Crystal & Case & Theory & Remark & IR intensity per cell summed over both in-plane directions [km/mol] \\
\hline
SiO$_{2}$ (amorphous, surface OH: 4.1 nm⁻²) & band of the antisymmetric Si-Cl stretch of Cl bonded to Si (mixed with the motion of the slab's own bonds; the higher in wavenumber of 2 such; one mode per cell) at the reacting site after the step O-H* + SiCl4 → O-SiCl3* + HCl, supercell cross-section 1.5 nm² & DFT-PBEsol & not checked against measurements; one small patch, and a learned potential made the glass; the product may have lower forms; less sure, as it couples to atoms that were held; rough, from few k-points & 130 \\